Simulation summary

At the DFT (r2SCAN) level, LaAlSi2 [P-3m1] (remark: doubtful) shows a lowest optical phonon at the zone centre (negative if imaginary) of 82.23 cm⁻¹.
At the MACE-MPA-0 (machine-learned potential) level, monoclinic ordered In0.6Ga0.4P0.4Sb0.6 [C2] (biaxially strained by +1.6% in the (010) plane, cell otherwise fixed) shows a lowest optical phonon at the zone centre (negative if imaginary) of 60.52 cm⁻¹.
According to DFT-PBEsol, rhombohedral NiZrO3 [R-3] (+1.5% isotropic strain within the (10-10) plane) has a lowest optical phonon at the zone centre (negative if imaginary) of 160.1 cm⁻¹.
According to DFT-PBEsol, monoclinic CuNbO3 [C2/m] (+2.4% isotropic strain within the (001) plane) has a lowest optical phonon at the zone centre (negative if imaginary) of 35.11 cm⁻¹.
At the SG4 level, tetragonal KCu2As2 [I4/mmm] shows a lowest optical phonon at the zone centre (negative if imaginary) of 38.88 cm⁻¹.
According to PBEsol+D3(BJ)-ATM, tetradymite-type Sb2SeTe2 (at 2 GPa) has a lowest optical phonon at the zone centre (negative if imaginary) of 57.54 cm⁻¹.
According to DFT (r2SCAN), orthorhombic ordered In0.25Al0.75P [Amm2] has a lowest optical phonon at the zone centre (negative if imaginary) of 73.04 cm⁻¹, a mean lattice thermal conductivity at 300 K of 38.05 W/(m K) and a mean lattice thermal conductivity at 300 K with a single isotope of each element of 38.13 W/(m K).
At the DFT-PBEsol level, cubic MgS2 [Pa-3] (+1% isotropic strain within the (001) plane) shows a lowest optical phonon at the zone centre (negative if imaginary) of 112.8 cm⁻¹, a mean lattice thermal conductivity at 300 K of 9.232 W/(m K) and a mean lattice thermal conductivity at 300 K with a single isotope of each element of 9.410 W/(m K).
At the PET-MAD-S 1.6+D3(BJ) (machine-learned potential) level, LaGe2NbO8 [I-4] shows a lowest optical phonon at the zone centre (negative if imaginary) of 56.40 cm⁻¹, a mean lattice thermal conductivity at 300 K of 2.101 W/(m K), a lattice thermal conductivity across the c axis at 300 K of 2.443 W/(m K), a lattice thermal conductivity along the c axis at 300 K of 1.417 W/(m K) and a mean lattice thermal conductivity at 300 K with a single isotope of each element of 2.104 W/(m K).
According to PET-OMAD-S (machine-learned potential), TiTaNb2C2 [P3m1] has a lowest optical phonon at the zone centre (negative if imaginary) of 55.96 cm⁻¹.
At the DFT (r2SCAN) level, AgAlO2 [P63/mmc] shows a lowest optical phonon at the zone centre (negative if imaginary) of 47.58 cm⁻¹, a mean lattice thermal conductivity at 300 K of 42.10 W/(m K), a lattice thermal conductivity across the c axis at 300 K of 44.87 W/(m K) and a mean lattice thermal conductivity at 300 K with a single isotope of each element of 42.62 W/(m K).
According to hybrid DFT (HSE06), orthorhombic Y2AgGe [Amm2] has a lowest optical phonon at the zone centre (negative if imaginary) of 89.27 cm⁻¹.